Simulation summary

Within vdW-DF3-opt2, neutral antisite silicon on the carbon sublattice (Si_C) in hexagonal C2SiSnZr4 [P-6m2, No. 187] (supercell size: 32 atoms) is found to have a density of states within about 0.4 eV of the Fermi level of 0.377 states/eV per atom.

A cobalt-for-iridium substitution (Co_Ir) (4-fold site) in orthorhombic intermetallic Y2Ir3PdGa4 [C222, No. 21] (substitution level 1/9) was studied in HISS, where its density of states within about 0.4 eV of the Fermi level equals 0.393 states/eV per atom.